Simulation summary

Q: What does DFT-r2SCAN give for the (100) surface plane of Al4CdO7 (C2/c)?
A: The IP is 6.63 eV.

Q: What does DFT-r2SCAN give for the (001) surface plane of HfBaN2 (P4/nmm)?
A: The IP is 2.06 eV.

Task: estimate the DFT-r2SCAN result for the (10-2) surface plane of IrLa2O6 (P2_1/c).
Answer: IP 6.05 eV

Q: What does DFT-r2SCAN give for the (11-20) surface plane of β-germanium nitride (P6_3/m)?
A: The IP is 5.44 eV.

Task: estimate the DFT-r2SCAN result for the (001) surface of CuIn5Se4S4 (P-42m).
Answer: IP 6.32 eV

Q: What does r2SCAN+rVV10 give for the (110) surface plane of InPbLiO4 (Imma)?
A: The IP is 6.46 eV.

Task: estimate the r2SCAN+U+rVV10 result for the (210) surface plane of W2MgO6 (Pmn2_1).
Answer: IP 5.82 eV

Q: What does DFT-r2SCAN give for the (201) surface of Ba3Y2F12 (P4/mbm)?
A: The IP is 8.32 eV.

Q: What does DFT-r2SCAN give for the (001) surface plane of LiRbSe (P4/nmm)?
A: The IP is 2.63 eV.

Task: estimate the DFT-r2SCAN result for the (42-1) surface plane of dysprosium oxymolybdate (C2/c) (remark: 4f levels left out).
Answer: IP 6.51 eV

Task: estimate the DFT-r2SCAN result for the (010) surface plane of magnesium niobate (Pbcn).
Answer: IP 7.78 eV

Q: What does DFT-r2SCAN give for the (100) surface plane of Zr2Ca3O7 (Cmc2_1)?
A: The IP is 4.92 eV.

Q: What does DFT-r2SCAN give for the (11-20) surface plane of BiAlCdTe (R3m)?
A: The IP is 4.95 eV.

In experiments on TiO2 (phase not stated), the ionisation energy is 7.3 eV.
Q: What does DFT-r2SCAN give for the (021) surface plane of brookite (titanium dioxide)?
A: The IP is 7.65 eV.

Task: estimate the r2SCAN+rVV10 result for the (0001) surface of MgIn2Te4 (R-3m).
Answer: IP 4.96 eV

Task: estimate the r2SCAN+D4 result for the (100) surface plane of Au3F8 (P2_1/c).
Answer: IP 8.21 eV

Task: estimate the r2SCAN+rVV10 result for the (011) surface plane of cesium monoantimonide (P2_12_12_1).
Answer: IP 2.14 eV

Q: What does DFT-r2SCAN give for the (10-2) surface plane of double perovskite IrSm2LiO6 (remark: 4f levels left out)?
A: The IP is 4.07 eV.

Q: What does r2SCAN+rVV10 give for the (010) surface of Zn3TeSe2 (Cc)?
A: The IP is 5.74 eV.

Q: What does DFT-r2SCAN give for the (100) surface plane of CaTe3 (P-42_1m)?
A: The IP is 5.54 eV.

Task: estimate the r2SCAN+rVV10 result for the (100) surface plane of ZnLa2O4 (Cmce).
Answer: IP 4.85 eV

Q: What does r2SCAN+U give for the (0001) surface plane of Ni4MgO8 (R-3m)?
A: The IP is 3.96 eV.

Q: What does r2SCAN+rVV10 give for the (101) surface plane of ordered CuAlTe1.5S0.5 (C2)?
A: The IP is 5.17 eV.

Q: What does DFT-r2SCAN give for the (010) surface plane of wurtz-stannite CdCu2SiS4?
A: The IP is 5.29 eV.